Calculated properties

r²SCAN+rVV10 predicts that Sr-substituted polar orthorhombic HfO<sub>2</sub> with Sr on 6.25% of cation sites and 3.12% of the O sites vacant to compensate it ((111) film, 0% biaxial strain, one Hf<sub>30</sub>Sr<sub>2</sub>O<sub>62</sub> SQS) (remark: not checked against measurements) has a calculated band gap (counting any defect levels) of 4.1 eV.